Calculated properties

* wz-AlN with a cation-site Y concentration of 8.33%, (0001)-oriented film at -2% biaxial strain, single Al44Y4N48 special quasirandom structure: LDA (remark: not checked against measurements) longitudinal acoustic velocity along c (open circuit) 10.26 km s⁻¹
* bcc W(110) with a single C adatom per supercell, A = 114 Å² per surface cell: PBEsol + Boltzmann transport (remark: the same calculation in r2SCAN missed its lab check) 1 - p (0 for a specular surface) 0.328, one surface's contribution to (ρ − ρ0)d in a thick film, averaged over all current directions 4.40 μΩ cm nm, dρ/d(1/t) per surface in the thick-film limit, J ∥ [001] 5.32 μΩ cm nm, dρ/d(1/t) per surface in the thick-film limit, J ∥ [1-10] 3.47 μΩ cm nm, diffuse-scattering cross-section of a single defect 30.4 Å², defect contribution to resistivity times film thickness, relative to the clean surface and normalized to 1 defect/nm² 4.08 μΩ cm nm
* two H trapped at one O vacancy in amorphous In–Zn–O with an In:Zn cation ratio of 1:2: HSE (remark: a learned potential made the glass; not checked against measurements) standard deviation over sites of the reaction energy per H for filling the vacancy from H2 gas, charge state 0 empty and 0 filled, Fermi level at the CBM 0.06 eV, standard deviation over sites of the reaction energy per H for filling the vacancy from H2 gas, charge state +2 empty and 0 filled, Fermi level at the CBM 0.60 eV
* amorphous TiO2 with 4.1 OH/nm², reaction SiMe2(NMe2)2 → SiMe2(NMe2)* + NMe2* (SiMe2(NMe2)2 = bis(dimethylamino)dimethylsilane), 1.46 nm² of surface per supercell: rev-vdW-DF2//r2SCAN+rVV10 (remark: r2SCAN+rVV10 missed its lab check on barriers; a lower path may exist; one patch of a glass that a learned potential made) barrier height measured from the adsorbed state 1.03 eV, apparent barrier (transition state vs. separated reactants) -0.12 eV
* reaction CH3* → CH2* + H* on Al/Ni-terminated NiAl(110) precovered with 8.5 CH3 per nm², slab area 0.94 × 10⁻¹⁴ cm² per cell: r2SCAN+rVV10//rev-vdW-DF2 (remark: not checked against measurements; the layer rearranges into a higher form than its reference, and a lower one may exist) energy of reaction with all species adsorbed separately 0.36 eV
* the gas-phase dissociative electron attachment e⁻ + SiF3(OSiMe3) → SiF2(OSiMe3) + F⁻: r2SCAN-D4//ωB97X-D3(BJ) (remark: not checked against measurements) thermodynamic energy threshold E_thr at 0 K 3.61 eV
* MgO (halite structure), (001) film clamped to the lattice of NbN, space group I4/mmm, pseudocubic axes a ≤ b, single domain at 0 K and fixed strain: r2SCAN+rVV10 with PBEsol's Born charges and ε∞ (remark: not checked against measurements; r2SCAN+rVV10 misses the rise in permittivity seen in real (Be,Mg)O films) out-of-plane εr between E = −1 and +1 MV/cm 6.74, field-induced polarization perpendicular to the film at 1 MV/cm 0.51 μC/cm², stored energy density U (E = 1 MV/cm, out of plane) 0.25 J/cm³
* amorphous InGaZnO_x (In/Ga/Zn molar ratio 3/1/2), O atom (bonded to 2 In, 1 Ga and 1 Zn; 3.33 Å from the defect) at an O vacancy (charge +2; the missing O was bonded to 1 In, 1 Ga and 2 Zn; nearest metals Zn at 2.6 Å, Zn at 2.9 Å, Ga at 3.1 Å, In at 3.1 Å and In at 3.4 Å): LAK on r2SCAN geometries (remark: such values missed their lab check; a learned potential made the glass; includes a lasting rearrangement of the glass) ¹⁷O quadrupole coupling constant (C_Q) -2.22 MHz